YCl₃, ultrathin sheet by rSCAN → calculated smallest direct gap 5.649 eV
10H-SiC (space group #156), external pressure of 5 GPa by PBE → calculated smallest direct gap 3.114 eV [measured: SiC (3C, F-43m) at ambient pressure: smallest direct gap 6.0 eV (298 K)]
cubic BaF₂ by PBEsol → calculated smallest direct gap 6.518 eV [measured: smallest direct gap 11.0 eV (fluorite, single crystal, Γ15-Γ1 interband transition, above exciton peak, reflection spectra)]
In₄Te₂SeS (space group #156), under uniaxial strain of +0.5% in the [112̄0] direction by PBE+rVV10L (remark: doubtful: the gap is so narrow that the bands may be crossed or inverted) → calculated smallest direct gap 0.138 eV